First-principles data

columbite-type NiV2O6 (Pbcn) by r2SCAN+U (remark: without scattering by spins) => lattice thermal conductivity along a at 300 K by the Boltzmann equation in r2SCAN+U 5.57 W/(m K), lattice thermal conductivity along b at 300 K by the Boltzmann equation in r2SCAN+U 4.91 W/(m K), lattice thermal conductivity along c at 300 K by the Boltzmann equation in r2SCAN+U 7.69 W/(m K), lattice thermal conductivity in its best direction at 300 K by the Boltzmann equation in r2SCAN+U 7.69 W/(m K), mean lattice thermal conductivity with one isotope of each element at 300 K by the Boltzmann equation in r2SCAN+U 6.12 W/(m K)
SbAsTe3 (C2/m) by strained cells' stresses (r2SCAN+rVV10) => longitudinal modulus, as AMSET was given it 52 GPa
Sm3AgSiSe3S4 (P63) by DFT-r2SCAN (remark: 4f moments left out) => net magnetic moment 0.00 μB/atom
Ga4GeSi2As6Se3 (C2) by DFT-r2SCAN => computed least direct gap 0.77 eV
BaPd2P2 (I4/mmm), spin-orbit: if heavy by anisotropic Eliashberg theory in r2SCAN => superconducting temperature by anisotropic Eliashberg theory in r2SCAN, with any correction for spin-orbit coupling 6.7 K
tetragonal zinc orthotitanate by B3LYP => computed least direct gap 4.44 eV, density 5.18 g/cm³, energy above competing phases 37 meV/atom; vs observed: Zn2TiO4 (cubic inverse spinel, Fd-3m): optical gap 3.44 eV (direct Tauc plot, phase assigned within multiphase powder, diffuse reflectance Tauc plot); Zn2TiO4 (spinel, Fd-3m): density 5.12 g/cm³
chalcopyrite magnesium silicon arsenide by a photodiode's simulation (drift-diffusion, with HSE06's gap and carriers and r2SCAN's spectrum) (remark: for evenly absorbed light, since the calculation absorbs none) => photodiode bandwidth 67.40 GHz, saturation current density 29238.3 A/cm²
copper(I) borate (R-3c) by r2SCAN+U => bulk modulus 89 GPa
calcium metavanadate (111) surface (C2/m) by DFT-r2SCAN => surface energy 0.50 J/m2
Y3InTe6 (R3) by DFT-r2SCAN => computed band gap 0.74 eV
CsCu3Se3 (11-22) surface (P63/mcm) by r2SCAN+rVV10 => work function 4.70 eV
Na7BiMg2HgTeO12 (C2) by DFT-r2SCAN => computed band gap 1.57 eV
MgAs2Te2Se2 (R-3m), temperature: 300, bands: hse06, carriers: electrons, doping: 19 by perturbation theory (r2SCAN) => electronic permittivity, as AMSET was given it 16.8
AgAlTe2 (P-4m2), temperature: 300 by r2SCAN+rVV10 => lattice thermal conductivity along c at 300 K by the Boltzmann equation in r2SCAN 1.62 W/(m K)
As2Te2S (R-3m) by r2SCAN+D4 => density 5.63 g/cm³, energy above competing phases 35 meV/atom
CaLu3CO3 (Pmmm) by DFT-r2SCAN => volume 13.6 Å³/atom
Cu2ZnTiS4 (I-4) by DFT-r2SCAN => computed least direct gap 1.24 eV
NaMgGeTe3 (P-31m) by DFT-r2SCAN => volume 30.6 Å³/atom
MgHfSb2O8 (Immm) by DD-r2SCANH with spin-orbit coupling => excess of the least direct gap over the band gap by DD-r2SCANH 0.00 eV
Mg4Zr12C3N13 (R-3m) by DFT-r2SCAN => formation energy -1.65 eV/atom
Sr2CaBi2 (Pnma), temperature: 300 by Boltzmann equation in PET-MAD, on a structure that the potential relaxed and DFT didn't => share of the lattice thermal conductivity that is tunnelling between modes at 300 K by the Boltzmann equation in a learned potential 20.00 %, share of the heat-carrying phonons' scattering that is by four-phonon collisions at 300 K by the Boltzmann equation in a learned potential 10.0 %, free path beyond which half of the heat is carried at 300 K by the Boltzmann equation in a learned potential 11.9 nm, lattice thermal conductivity along a at 300 K by the Boltzmann equation in a learned potential 0.57 W/(m K), lattice thermal conductivity along b at 300 K by the Boltzmann equation in a learned potential 0.90 W/(m K), lattice thermal conductivity along c at 300 K by the Boltzmann equation in a learned potential 0.50 W/(m K)
trivanadium heptoxide (R3m) by r2SCAN+U => formation energy -2.27 eV/atom; vs observed: V3O7 (C2/c): formation enthalpy -2327.9 kJ/mol (298 K)
NaBaTiTaO6 (R3m) by DFT-r2SCAN => net magnetic moment 0.00 μB/atom
chalcopyrite CuBSe2 by DFT-HSE06 => net magnetic moment 0.00 μB/atom
MgSi(BO3)2 (R-3) by HSE06+D3 => computed band gap 7.88 eV
indium β-alumina (InAl11O17) by DFT-r2SCAN => formation energy -3.17 eV/atom
Zr4N3H (Pm-3m) by DFT-r2SCAN => formation energy -1.53 eV/atom
α-arsenic telluride by rev-vdW-DF2 => density 6.15 g/cm³, energy above competing phases -11 meV/atom; vs observed: density 6 g/cm³ (300 K)
SiAsSe3 (R-3), (0001) surface by r2SCAN+rVV10 => ionization energy 5.68 eV
CdAsP (121) surface (I212121) by DFT-r2SCAN => surface energy 0.56 J/m2
PrHg6 (P4/mmm) by DFT-r2SCAN => density 12.22 g/cm³, energy above competing phases 22 meV/atom, states at Fermi level 0.48 per eV per atom
NaCaN4 (I41/amd) by DFT-PBEsol => bulk modulus 60 GPa